Simulation summary

According to r2SCAN+D3(BJ), Te2O3ClF (space group P1) (remark: doubtful: the cell and its end members may not have kept one structure) has a formation energy referenced to the P1̄ phases of Te₂O₃F₂ and Te₂O₃Cl₂ of 17.10 meV/atom.